Computed values

compound & system & theory & remark & initial-state chemical shift of the O 1s binding energy from its mean in the defect-free film [eV] & O 1s binding energy shift without final-state effects, relative to the same atom in the absence of the defect [eV] \\
\hline
low-density a-InGaZnO₄ (ρ = 5.53 g/cm³) & O atom (bonded to 2 In and 1 Ga; 3.90 Å from the defect) at interstitial H (charge -1; as a hydroxyl; nearest metals Ga at 2.4 Å, In at 2.8 Å, In at 2.8 Å, Ga at 2.9 Å and Zn at 2.9 Å) & DFT (r2SCAN) & not checked against measurements; a learned potential made the glass; it may ionize in a larger cell; metals trap two of the electrons, and in HSE06 such forms are almost never as stable as charge +1; includes a lasting rearrangement of the glass; without the cell's charged background, about 0.2 eV higher per unit of positive charge; with the core hole its sign may differ & -0.27 & 0.06 \\